With DFT (r2SCAN), we obtain for Ta2W4Nb (space group R-3m) an E_form of -0.07 eV per atom.
In experiments on Ag2GeS3 (Cmc21), the formation enthalpy is -198 kJ/mol (298 K, EMF). Calculations on monoclinic Ag2GeS3 (space group Cc) with DFT (r2SCAN) yield an E_form of -0.31 eV per atom.